{"compound": "amorphous oxide with a metal composition of In:Ga:Zn = 3:1:1", "system": "In atom (neighbours O at 2.07, 2.12 and 2.15 Å; nearest metal Ga at 3.15 Å; 1.52 Å from the defect) with the most spin in its sphere at an O vacancy (charge +1; the missing O was bonded to 2 In and 1 Zn; nearest metals In at 1.5 Å, In at 2.5 Å, Zn at 2.7 Å, Ga at 3.2 Å and In at 3.5 Å)", "method": "DFT (r2SCAN)", "remark": "not checked against measurements; a learned potential made the glass; this method's Ga and In couplings were 30 to 70% too small in two measured radicals; the isotropic part lacks core polarization; this form is never the stable one in HSE06", "¹¹⁵In Fermi contact hyperfine coupling [MHz]": 6395, "A_min(¹¹⁵In) (hyperfine principal value of smallest magnitude) [MHz]": 6293, "intermediate-magnitude principal value of the ¹¹⁵In hyperfine tensor [MHz]": 6298, "principal ¹¹⁵In hyperfine coupling constant of greatest magnitude [MHz]": 6595}
{"compound": "O vacancy that has trapped two H in amorphous Ga–Zn oxide of composition Ga:Zn = 1:5", "system": "average over sites, Fermi energy at the conduction band bottom, with respect to ½O2 and ½H2", "method": "HISS", "remark": "a learned potential made the glass; not checked against measurements", "ΔE_f (charge +2) [eV]": 4.22, "ΔE_f (charge 0) [eV]": 3.55}
{"compound": "reaction Sc(cyclo[CCHCHCHCH])* → Sc* + cyclo[CCHCHCHCH]* on Al/Sc-terminated Al3Sc(111) precovered with 10.3 N per nm²", "system": "lateral cell area: 1.16 nm²", "method": "RPBE//rev-vdW-DF2", "remark": "the barrier may be far too high, as the path may not begin at the reactant's lowest pose; the saddle has no imaginary mode on a rigid slab; the surface itself rearranges; the layer rearranges into a higher form than its reference, and a lower one may exist; may include a further rebuilding of the surface", "change in transition-state energy from the clean surface, with both energies relative to the gas [eV]": -2.57}
{"compound": "bare Ru(0001)", "system": "reaction [C4H9S]* + CoCp(CO)2 → [C4H9S]Co(C5H5)(CO)* + CO (CoCp(CO)2 = dicarbonyl(cyclopentadienyl)cobalt) at a full inhibitor layer of butanethiol (bound by BuSH → C4H9S* + ½ H2; 5.7 per nm²), less one molecule per cell,, 1.57 nm² cell, gas at 10 Pa", "method": "transition-state theory on rev-vdW-DF2//r2SCAN+rVV10", "remark": "not checked against measurements; a spectator ligand has slipped on or left its metal; from a constrained structure, not a true saddle; other bonds change too; the top may be a constrained point on the way into the layer; with estimated vibrations", "log10 of the net turnover frequency in s⁻¹ at 150 °C, neglecting competing reactions": -12.3, "log10 of the net turnover frequency in s⁻¹ at 250 °C, neglecting competing reactions": -10.2, "log10 of the net turnover frequency in s⁻¹ at 350 °C, neglecting competing reactions": -8.7}
{"compound": "gaseous Fe(CO)(NO)⁻", "system": "singlet, anion of: carbonyl(nitrosyl)iron", "method": "ωB97M-V//ωB97X-D3(BJ)", "remark": "the triplet is spin-contaminated, so the true gap may differ much; spin-contaminated", "electronic energy of the triplet state with respect to the singlet state [eV]": 0.46}
{"compound": "a free-standing (111) film of 5 cation layers cut from non-polar orthorhombic (Pbcn) HfO2", "system": "indexed on a 4.9 × 5.7 × 5.2 Å cell, with 2 H2O taken up on each face per 48 Å² cell", "method": "r2SCAN+rVV10", "remark": "the same calculation in HSE06 missed its lab check; sensitive to the arrangement of H; the k-mesh can miss a band edge", "ionization energy from the bulk VBM averaged over both surfaces [eV]": 7.76}
{"compound": "amorphous La2Si2O7", "system": "reaction La-O + H2O → La-OH + H-O of one molecule with one La-O bond, at one 2.16 Å bond picked for a low transition state, with the attacked La bonded to 6 O, and the leaving O to 3 La at angles of 127° and 138° to the bond, with the molecule beside it, before it reacts", "method": "r2SCAN+rVV10", "remark": "a learned potential made the glass; other bonds change too", "q_Bader(attacked La) [e]": 2.19, "atoms-in-molecules (AIM) net charge of the leaving oxygen [e]": -1.30, "Bader charge on the O atom of the molecule [e]": -1.35, "AIM charge on the hydrogen atom being transferred [e]": 0.65}
{"compound": "B-doped wurtzite AlN with B on 16.7% of cation sites", "system": "(0001) layer, -3% biaxial strain, one quasi-random Al40B8N48 structure, lowest polarization-inversion path found with no constraint on the path, 48 formula units", "method": "r2SCAN+rVV10", "remark": "not checked against measurements", "energy barrier for polarization reversal [meV per formula unit]": 83.0}
{"compound": "hafnium monosilicide", "space_group": "Pnma", "system": "jump of one host Hf atom into a neighboring Hf vacancy, migration path of 3.38 Å, initial-to-final site vector (0.15, 0.5, 0.5) in crystal coordinates", "method": "RPBE + a wind-force scattering model", "remark": "the same calculation in r2SCAN missed its lab check; its sign is often wrong in transition metals", "electron-wind coefficient K = Z*_wind ρ for current along the jump (negative for a push along the electron flow) [μΩ-cm]": -113}
{"compound": "amorphous oxide with a metal composition of In:Ga:Zn = 1:3:2", "system": "O atom (neighbours Zn at 1.88 Å (which has 4 O), Zn at 1.95 Å (4 O), In at 2.12 Å (5 O)), non-defective cell, melt-quench realization 2, spectrum broadened by 1 eV, photon energies calibrated using the experimental ZnO peak", "method": "r2SCAN with half a core hole", "remark": "such values missed their lab check; a learned potential made the glass", "O K-edge XANES peak energy (peak 5 of 5) [eV]": 544.9}
{"compound": "reaction Co(tmeda)Cl2* + Si* → Co(tmeda)Cl* + SiCl* on Si-terminated CoSi2(111)", "system": "tmeda: tetramethylethylenediamine", "method": "harmonic transition-state theory on RPBE//rev-vdW-DF2", "remark": "only an estimate, as no saddle converged", "log₁₀(k_1/s⁻¹), forward step, per site with θ = 1 for each adsorbed reactant, T = 200 °C": 3.3, "log₁₀(k_1/s⁻¹), forward step, per site with θ = 1 for each adsorbed reactant, T = 300 °C": 4.6, "log₁₀(k_1/s⁻¹), forward step, per site with θ = 1 for each adsorbed reactant, T = 400 °C": 5.5, "log10 of the reverse reaction rate per site in s⁻¹ at unit coverages and 300 °C": -0.4}
{"compound": "5-fold site of α-AlF3(01-12)", "system": "reaction Al(hfac)2* + F* + Hhfac(g) → Al(hfac)3* + HF(g) at a top Al atom (originally bonded to 5 F), A = 1.92 nm² per surface cell", "method": "r2SCAN+rVV10", "remark": "not checked against measurements; a state may be metastable", "reaction energy ΔE for taking up the ligand [eV]": 0.99}